Simulation summary

According to HSE06, the Sn$_{Ga}$–Mg$_{Ga}$ complex in beta-gallia (lowest-energy structure taken separately for each charge) (remark: the supercell may bias an open shell's anisotropy; not checked against measurements) has a transition level above the valence band top at a hydrostatic volume change of -1.5% (+1/0) of 0.486 eV, a transition level above the valence band top at a hydrostatic volume change of +1.5% (+1/0) of 0.526 eV, a transition level above the valence band top at -2% biaxial strain in the (001) plane (+1/0) of 0.477 eV, a transition level above the valence band top at +2% biaxial strain in the (001) plane (+1/0) of 0.431 eV, a transition level above the valence band top at -1% strain under uniaxial stress along [100] (+1/0) of 0.507 eV and a transition level above the valence band top at +1% strain under uniaxial stress along [100] (+1/0) of 0.502 eV.

At the HSE06 level, the Ca$_{Ga}$–Be$_{Ga}$ complex in hexagonal gallium(III) nitride (lowest-energy structure taken separately for each charge) (remark: not checked against measurements) shows a transition level above the valence band top at a hydrostatic volume change of -1.5% (0/-1) of 0.824 eV, a transition level above the valence band top at a hydrostatic volume change of +1.5% (0/-1) of 0.846 eV, a transition level above the valence band top at -2% biaxial strain in the (001) plane (0/-1) of 0.813 eV, a transition level above the valence band top at +2% biaxial strain in the (001) plane (0/-1) of 0.754 eV, a transition level above the valence band top at -1% strain under uniaxial stress along [100] in the most favourable orientation (0/-1) of 0.857 eV and a transition level above the valence band top at +1% strain under uniaxial stress along [100] in the most favourable orientation (0/-1) of 0.833 eV.

At the HSE06 level, the Zn$_{Al}$–Ge$_{Al}$ complex in α-aluminium oxide (space group R$\bar{3}$c, no. 167) (lowest-energy structure taken separately for each charge) (remark: the pair may not be bound; its two charges lie on unlike sites or axes; not checked against measurements) shows a transition level above the valence band top at a hydrostatic volume change of -1.5% (0/-2) of 6.318 eV, a transition level above the valence band top at a hydrostatic volume change of +1.5% (0/-2) of 6.024 eV, a transition level above the valence band top at -2% biaxial strain in the (001) plane (0/-2) of 6.503 eV, a transition level above the valence band top at +2% biaxial strain in the (001) plane (0/-2) of 5.620 eV, a transition level above the valence band top at -1% strain under uniaxial stress along [100] in the most favourable orientation (0/-2) of 6.217 eV and a transition level above the valence band top at +1% strain under uniaxial stress along [100] in the most favourable orientation (0/-2) of 6.056 eV.

According to HSE06, Hf on C's site in C (space group Fd-3m) (in its lowest form at each charge) has a transition level above the valence band top at a hydrostatic volume change of -1.5% (0/-1) of 5.053 eV, a transition level above the valence band top at a hydrostatic volume change of +1.5% (0/-1) of 4.990 eV, a transition level above the valence band top at -2% biaxial strain in the (001) plane in the most favourable orientation (0/-1) of 4.742 eV, a transition level above the valence band top at +2% biaxial strain in the (001) plane in the most favourable orientation (0/-1) of 4.527 eV, a transition level above the valence band top at -1% strain under uniaxial stress along [110] in the most favourable orientation (0/-1) of 5.047 eV and a transition level above the valence band top at +1% strain under uniaxial stress along [110] in the most favourable orientation (0/-1) of 5.019 eV.